Computed values

Task: estimate the r²SCAN result for KBaHgSb (P4̄3m).
Answer: lowest photon energy hν with α ≥ 10 μm⁻¹ 1.356 eV, 589 nm reflectivity 51.84 %, optical constant n at 589 nm 3.896, optical constant n at 193 nm 1.224 and absorption index k at 193 nm 1.749

Q: What does PBEsol give for Sr₄O₂TeSe (Amm2)?
A: The lowest photon energy hν with α ≥ 10 μm⁻¹ is 2.780 eV, the 589 nm reflectivity is 20.28 %, the optical constant n at 589 nm is 2.637, the absorption index k at 589 nm is 0.071, the optical constant n at 193 nm is 1.481 and the absorption index k at 193 nm is 1.617.

Task: estimate the PBEsol result for MgPb₃S₃Se (R3m) (+1.5% biaxial strain parallel to (0001)).
Answer: lowest photon energy hν with α ≥ 10 μm⁻¹ 1.912 eV, 589 nm reflectivity 47.41 %, optical constant n at 589 nm 5.284, absorption index k at 589 nm 0.840, optical constant n at 193 nm 1.280 and absorption index k at 193 nm 1.636

Task: estimate the r²SCAN result for pyrite-type GeN₂ (uniaxially strained by -3% along [111]).
Answer: lowest photon energy hν with α ≥ 10 μm⁻¹ 4.191 eV, 589 nm reflectivity 19.83 %, optical constant n at 589 nm 2.605, absorption index k at 589 nm 0.000, optical constant n at 193 nm 3.366 and absorption index k at 193 nm 1.261

Q: What does RS-DDH give for ZnGa2S2TeSe (P1) (+1.6% uniaxial strain along [001])?
A: The lowest photon energy hν with α ≥ 10 μm⁻¹ is 3.142 eV, the 589 nm reflectivity is 22.35 %, the optical constant n at 589 nm is 2.793, the absorption index k at 589 nm is 0.000, the optical constant n at 193 nm is 2.460 and the absorption index k at 193 nm is 2.107.

Task: estimate the r²SCAN result for LiSeAsS (Cm) (+1% biaxial strain parallel to (100)).
Answer: lowest photon energy hν with α ≥ 10 μm⁻¹ 0.851 eV, 589 nm reflectivity 37.99 %, optical constant n at 589 nm 3.109, absorption index k at 589 nm 1.780, optical constant n at 193 nm 2.161 and absorption index k at 193 nm 1.476

Q: What does r²SCAN give for Be₂Zn₂STe₃ (Pmm2) (at a pressure of 1.5 GPa)?
A: The lowest photon energy hν with α ≥ 10 μm⁻¹ is 3.341 eV, the 589 nm reflectivity is 23.72 %, the optical constant n at 589 nm is 2.899, the absorption index k at 589 nm is 0.009, the optical constant n at 193 nm is 2.121 and the absorption index k at 193 nm is 2.637.

Q: What does HSE06 give for SrPbPI (Pmm2) (in the SrPbPBr lattice)?
A: The lowest photon energy hν with α ≥ 10 μm⁻¹ is 2.180 eV, the 589 nm reflectivity is 28.15 %, the optical constant n at 589 nm is 3.213, the absorption index k at 589 nm is 0.371, the optical constant n at 193 nm is 1.300 and the absorption index k at 193 nm is 1.643.

Task: estimate the HSE06 result for LuAlB₂O₆ (R3̄) ((0001) plane strained biaxially by +2.4%, remaining dimensions unchanged).
Answer: lowest photon energy hν with α ≥ 10 μm⁻¹ 7.970 eV, 589 nm reflectivity 6.949 %, optical constant n at 589 nm 1.716, absorption index k at 589 nm 0.000, optical constant n at 193 nm 1.907 and absorption index k at 193 nm 0.000

Q: What does revPBE0 give for Cu₂SiSe₃ (Cmc2₁)?
A: The lowest photon energy hν with α ≥ 10 μm⁻¹ is 2.972 eV, the 589 nm reflectivity is 24.49 %, the optical constant n at 589 nm is 2.959, the absorption index k at 589 nm is 0.000, the optical constant n at 193 nm is 2.410 and the absorption index k at 193 nm is 1.489.

Q: What does r²SCAN give for CaTiNb2O8 (I-4m2) (on the lattice of CaZrNb2O8)?
A: The lowest photon energy hν with α ≥ 10 μm⁻¹ is 2.878 eV, the 589 nm reflectivity is 18.44 %, the optical constant n at 589 nm is 2.505, the absorption index k at 589 nm is 0.003, the optical constant n at 193 nm is 1.990 and the absorption index k at 193 nm is 1.296.

Q: What does HSE06+D3 give for ordered Ga₀.₅Al₀.₅Se (P6̄m2) ((0001) plane strained biaxially by -3%, remaining dimensions unchanged)?
A: The lowest photon energy hν with α ≥ 10 μm⁻¹ is 3.574 eV, the 589 nm reflectivity is 20.94 %, the optical constant n at 589 nm is 2.687, the absorption index k at 589 nm is 0.000, the optical constant n at 193 nm is 2.611 and the absorption index k at 193 nm is 2.230.

Task: estimate the HSE06 result for Mg₂Cd₂ZnSe₅ (Imm2) (in the Mg₂Cd₂ZnS₅ lattice).
Answer: lowest photon energy hν with α ≥ 10 μm⁻¹ 4.165 eV, 589 nm reflectivity 16.82 %, optical constant n at 589 nm 2.391, absorption index k at 589 nm 0.000, optical constant n at 193 nm 3.006 and absorption index k at 193 nm 1.853

Task: estimate the r²SCAN result for CuNbO₃ (P2₁/c).
Answer: lowest photon energy hν with α ≥ 10 μm⁻¹ 1.576 eV, 589 nm reflectivity 33.37 %, optical constant n at 589 nm 3.043, absorption index k at 589 nm 1.387, optical constant n at 193 nm 2.046 and absorption index k at 193 nm 1.443

Q: What does r2SCAN+D3(BJ) give for AlSCl (R3m) (uniaxially strained by +0.8% along [112̄0])?
A: The lowest photon energy hν with α ≥ 10 μm⁻¹ is 5.572 eV, the 589 nm reflectivity is 11.52 %, the optical constant n at 589 nm is 2.027, the absorption index k at 589 nm is 0.000, the optical constant n at 193 nm is 3.197 and the absorption index k at 193 nm is 1.133.

Q: What does Hartree-Fock give for CdGe₂Br₆ (C2/m) (in the PbGe₂Br₆ lattice)?
A: The lowest photon energy hν with α ≥ 10 μm⁻¹ is 9.551 eV, the 589 nm reflectivity is 7.821 %, the optical constant n at 589 nm is 1.776, the absorption index k at 589 nm is 0.000, the optical constant n at 193 nm is 1.959 and the absorption index k at 193 nm is 0.000.

Q: What does PBEsol give for LaCu₂BiO₂Te₂ (Cmm2)?
A: The lowest photon energy hν with α ≥ 10 μm⁻¹ is 1.511 eV, the 589 nm reflectivity is 40.47 %, the optical constant n at 589 nm is 4.086, the absorption index k at 589 nm is 1.260, the optical constant n at 193 nm is 1.482 and the absorption index k at 193 nm is 2.240.

Task: estimate the PBEsol result for Cs₂PdHgBr₆ (I4/mmm).
Answer: lowest photon energy hν with α ≥ 10 μm⁻¹ 0.815 eV, optical constant n at 589 nm 2.234, optical constant n at 193 nm 2.100 and absorption index k at 193 nm 0.718

Task: estimate the r2SCAN+D3(BJ) result for SeO₂ (Pmc2₁).
Answer: lowest photon energy hν with α ≥ 10 μm⁻¹ 4.460 eV, 589 nm reflectivity 13.64 %, optical constant n at 589 nm 2.171, absorption index k at 589 nm 0.000, optical constant n at 193 nm 2.264 and absorption index k at 193 nm 1.368
Measurements on SeO2 (P42/mbc) find a refractive index of 1.76 (at 589 nm).

Task: estimate the revTPSS result for Cs₅AuO₂Te (P4/mmm) (uniaxially strained by +1.5% along [001]).
Answer: lowest photon energy hν with α ≥ 10 μm⁻¹ 2.804 eV, 589 nm reflectivity 13.71 %, optical constant n at 589 nm 2.175, absorption index k at 589 nm 0.052, optical constant n at 193 nm 1.438 and absorption index k at 193 nm 0.966

Q: What does evGW@r2SCAN give for wolframite InNbO₄ (uniaxial [010] strain of +1.5%, laterally clamped)?
A: The lowest photon energy hν with α ≥ 10 μm⁻¹ is 5.732 eV, the 589 nm reflectivity is 12.57 %, the optical constant n at 589 nm is 2.099, the absorption index k at 589 nm is 0.000, the optical constant n at 193 nm is 3.216 and the absorption index k at 193 nm is 0.898.

Task: estimate the mBJ result for SrBiO3 (P21/c) (+1.5% biaxial strain in the (010) plane).
Answer: lowest photon energy hν with α ≥ 10 μm⁻¹ 1.545 eV, 589 nm reflectivity 14.65 %, optical constant n at 589 nm 1.336, absorption index k at 589 nm 0.897, optical constant n at 193 nm 2.166 and absorption index k at 193 nm 0.879

Q: What does PBEsol give for CaLi4P2 (R-3m)?
A: The lowest photon energy hν with α ≥ 10 μm⁻¹ is 2.255 eV, the 589 nm reflectivity is 36.20 %, the optical constant n at 589 nm is 4.020, the absorption index k at 589 nm is 0.068, the optical constant n at 193 nm is 1.389 and the absorption index k at 193 nm is 2.274.

Q: What does HSE06 give for Cd4Hf3SnO12 (P-1) (+3% uniaxial strain along [001], other dimensions held)?
A: The lowest photon energy hν with α ≥ 10 μm⁻¹ is 4.757 eV, the 589 nm reflectivity is 12.12 %, the optical constant n at 589 nm is 2.068, the absorption index k at 589 nm is 0.000, the optical constant n at 193 nm is 2.566 and the absorption index k at 193 nm is 0.498.